Computed values

(100) Ru2HfSi2 surface in #139, 4.0 Å film / GGA-PBEsol / surface energy 2.45 J/m2
(110) Al2RhFe surface in #123, 4.1 Å film / BEEF-vdW / magnetic moment 0.56 μB/atom
Sr2ScPt4Zn3 in P-4m2, neutral Sc vacancy, 40-atom cell, from the pure elements / GGA-PBEsol / formation energy 2.63 eV
Y3NiSn5 in P-62m, (10-10) surface, 19.9 Å film / LDA / density of states within about 0.2 eV of the Fermi level 0.562 states/eV per atom